Relaxed structures from a DFT study of a recoiling O atom in HfO2; monoclinic baddeleyite structure, axes a < b < c, β = 99°, bonded to 3 Hf, 192-atom cell at 0 K, 59° from pointing at a bonded neighbour, on a line that passes 1.0 Å from the Hf atom 3.4 Å ahead

They can include metastable forms, forms that only their symmetry keeps from distorting, and reference structures, such as a clean host or a free molecule. Many lattices were held, and may come from another functional. Learned potentials proposed many of the starting structures, and made any amorphous part.

A supercell after a recoil (64 Hf and 128 O atoms), relaxed in r2SCAN:
192
Lattice="8.4685 0 10.3744 6.806 -5.1587 -10.4056 10.183 10.3175 -0.0208" pbc="T T T"
Hf 10.561 -0.203 -9.356
Hf 15.674 4.961 -9.334
Hf 12.866 2.34 -9.025
Hf 7.535 -2.615 -8.795
O 9.379 -1.833 -8.719
O 14.523 3.464 -8.63
O 6.048 -3.867 -7.884
O 11.183 1.24 -7.945
O 11.642 -1.289 -7.71
O 16.79 3.924 -7.701
O 8.482 -3.627 -7.228
O 13.471 1.796 -6.982
Hf 10.116 -2.4 -6.764
Hf 15.194 2.811 -6.726
Hf 12.326 0.251 -6.352
Hf 17.406 5.367 -6.31
O 8.881 -0.952 -6.055
O 14.046 -0.827 -6.071
O 19.077 4.233 -5.995
O 14.046 4.339 -6.039
O 10.739 -3.845 -5.358
O 10.736 1.324 -5.351
O 15.84 1.336 -5.321
O 15.847 6.495 -5.331
O 6.126 -1.316 -5.091
O 11.231 -1.338 -5.129
O 16.339 3.843 -5.107
O 11.2 3.857 -5.087
O 18.204 6.105 -4.501
O 13.02 0.849 -4.416
O 7.97 0.886 -4.426
O 13.063 6.04 -4.412
Hf 9.681 -0.22 -4.161
Hf 14.751 -0.195 -4.152
Hf 19.867 4.93 -4.152
Hf 4.569 -0.2 -4.112
Hf 14.754 4.953 -4.147
Hf 6.799 -2.783 -3.702
Hf 11.88 -2.789 -3.714
Hf 6.772 2.39 -3.682
Hf 11.848 2.383 -3.712
Hf 16.979 2.374 -3.694
Hf 11.858 7.508 -3.703
O 13.581 3.438 -3.456
O 3.377 -1.667 -3.361
O 8.496 -1.683 -3.421
O 13.619 -1.737 -3.446
O 8.46 3.477 -3.39
O 18.67 3.481 -3.416
O 10.337 -3.898 -2.745
O 10.29 1.244 -2.744
O 5.212 1.258 -2.715
O 15.394 1.252 -2.739
O 10.375 6.41 -2.729
O 15.4 6.439 -2.745
O 15.89 -1.256 -2.499
O 5.715 -1.243 -2.493
O 10.813 -1.247 -2.528
O 10.78 3.902 -2.482
O 15.882 3.913 -2.531
O 21.013 3.92 -2.544
O 17.746 6.842 -1.879
O 12.615 -3.379 -1.793
O 7.53 1.705 -1.81
O 12.591 1.739 -1.816
O 17.711 1.724 -1.819
O 12.633 6.892 -1.799
Hf 14.338 -2.344 -1.552
Hf 14.313 2.803 -1.558
Hf 14.322 7.947 -1.555
Hf 9.258 -2.372 -1.548
Hf 9.238 2.811 -1.512
Hf 19.473 2.795 -1.547
Hf 6.382 0.221 -1.116
Hf 11.421 0.229 -1.127
Hf 16.548 0.232 -1.114
Hf 11.42 5.393 -1.106
Hf 16.56 5.359 -1.14
Hf 21.68 5.367 -1.134
O 18.242 -0.855 -0.869
O 13.156 -0.823 -0.874
O 23.524 4.497 -0.905
O 8.068 -0.888 -0.827
O 13.147 4.307 -0.85
O 18.239 4.251 -0.843
O 2.951 -0.79 -0.685
O 8.047 4.209 -0.697
O 19.993 1.29 -0.151
O 14.99 6.474 -0.164
O 20.109 6.498 -0.167
O 4.76 1.275 -0.115
O 9.847 1.326 -0.126
O 14.952 1.348 -0.142
O 9.831 6.434 -0.095
O 15.339 -3.854 -0.004
O 5.32 -1.372 0.087
O 10.386 -1.317 0.084
O 15.402 -1.296 0.08
O 5.26 3.766 0.092
O 10.399 3.825 0.12
O 15.464 3.833 0.067
O 20.54 3.889 0.067
O 10.446 8.985 0.124
O 17.345 6.041 0.681
O 7.051 0.8 0.808
O 17.245 0.805 0.796
O 12.147 0.87 0.775
O 12.214 6.08 0.762
O 22.436 6.052 0.765
Hf 13.849 -0.164 1.031
Hf 13.888 4.93 1.024
Hf 19.018 4.917 1.036
Hf 3.934 -0.323 1.104
Hf 8.814 -0.226 1.065
O 6.937 5.672 1.119
Hf 8.79 4.887 1.152
Hf 11.029 -2.798 1.479
Hf 5.944 2.358 1.502
Hf 10.989 2.366 1.513
Hf 16.107 2.355 1.479
Hf 16.169 7.447 1.451
Hf 11.012 7.525 1.496
O 7.648 -1.712 1.774
O 12.745 -1.704 1.767
O 7.72 3.263 1.793
O 12.702 3.45 1.766
O 17.805 3.451 1.751
O 12.711 8.734 1.804
O 14.55 6.402 2.421
O 19.66 6.403 2.424
O 4.371 1.191 2.457
O 9.443 1.22 2.5
O 14.522 1.24 2.464
O 9.463 6.418 2.493
O 15.016 3.868 2.643
O 9.955 -1.265 2.69
O 15.037 -1.238 2.693
O 9.944 3.898 2.734
O 20.143 3.9 2.661
O 15.103 9.01 2.667
O 16.94 6.753 3.209
O 16.861 1.688 3.35
O 6.636 1.707 3.449
O 11.745 1.71 3.398
O 11.782 6.854 3.363
O 21.924 6.889 3.373
Hf 18.586 2.794 3.623
Hf 13.463 7.949 3.647
Hf 18.577 7.92 3.622
Hf 13.424 -2.369 3.681
Hf 8.372 2.759 3.709
Hf 13.452 2.795 3.653
Hf 15.686 5.351 4.002
Hf 5.504 0.185 4.126
Hf 10.563 0.207 4.117
Hf 15.683 0.249 4.106
Hf 10.594 5.379 4.118
Hf 20.76 5.355 4.074
O 7.158 -0.969 4.425
O 12.288 -0.851 4.382
O 17.348 4.215 4.371
O 12.298 4.288 4.386
O 14.099 6.446 5.023
O 19.22 6.479 5.03
O 8.988 1.297 5.107
O 14.106 1.342 5.066
O 14.59 8.963 5.246
O 9.502 -1.34 5.28
O 9.518 3.819 5.32
O 14.617 3.842 5.276
O 16.533 6.216 5.625
O 6.199 0.811 6.025
O 11.312 0.865 6.004
O 11.353 6.043 5.991
Hf 7.898 -0.295 6.294
Hf 13.044 4.923 6.276
Hf 18.035 5.003 6.264
Hf 15.239 7.423 6.598
Hf 10.137 2.348 6.73
O 11.849 3.42 6.973
O 16.858 8.575 7.043
O 8.532 1.221 7.691
O 13.71 6.45 7.65
O 19.233 9.022 7.806
O 14.159 3.922 7.879
O 16.306 6.182 7.978
O 10.862 1.668 8.651
Hf 12.601 2.789 8.86
Hf 17.343 7.746 8.913
Hf 9.651 0.051 9.155
Hf 14.931 5.447 9.332
O 15.561 7.395 9.832
